First-principles data

[r2SCAN+U] LuCuO3 (Pnma): D_calc = 8.76 g/cm3, energy above the lowest-energy combination of other phases = 72 meV per atom
[DFT (LDA)] Ta3Ir4Zn (P2/m): D_calc = 19.11 g/cm3, energy above the lowest-energy combination of other phases = 87 meV per atom, D(EF) = 0.60 per eV per atom
[DFT (r2SCAN)] Os2VGa (Fm-3m): D_calc = 15.29 g/cm3, energy above the lowest-energy combination of other phases = -31 meV per atom, cohesive energy = 6.25 eV/atom, D(EF) = 0.17 per eV per atom
[DFT (r2SCAN)] CdIn3GeN5 (P2_1): D_calc = 6.83 g/cm3, energy above the lowest-energy combination of other phases = 6 meV per atom, cohesive energy = 3.71 eV/atom
[DFT (r2SCAN)] W2ReSi (P4/nmm): D_calc = 16.48 g/cm3, energy above the lowest-energy combination of other phases = 39 meV per atom, cohesive energy = 7.17 eV/atom, D(EF) = 0.55 per eV per atom
[DFT (r2SCAN)] Y3Zr3CoSn2 (P-62m): D_calc = 6.25 g/cm3, energy above the lowest-energy combination of other phases = 109 meV per atom, cohesive energy = 4.99 eV/atom, D(EF) = 0.54 per eV per atom
[DFT (r2SCAN)] RhGaAl2 (P6_3/mmc): D_calc = 6.17 g/cm3, energy above the lowest-energy combination of other phases = 71 meV per atom, cohesive energy = 4.45 eV/atom, D(EF) = 0.21 per eV per atom
[DFT (r2SCAN)] BaBeSiO2F4 (P2_1): D_calc = 3.67 g/cm3, energy above the lowest-energy combination of other phases = 41 meV per atom